Crystal, Case, Theory, Remark, "log10 of the reverse rate coefficient in s⁻¹ per surface site at 300 °C, for unit coverages of the reacting species"
the reaction Ru(PhEt)(chd)* + O* → Ru(cyclo[C(CHCH3)CHCHCHCHCH])(chd)* + OH* on Ru(10-11), "PhEt: ethylbenzene, chd: 1,3-cyclohexadiene", harmonic transition-state theory on RPBE//rev-vdW-DF2, "an adsorbate's ring lies on the surface, and has nearly left its metal", -13.6
surface reaction NH2* + O* ⟶ NH* + OH* on the Ir(100) slab, -, harmonic transition-state theory on rev-vdW-DF2, this method missed its lab check on barriers, 11.5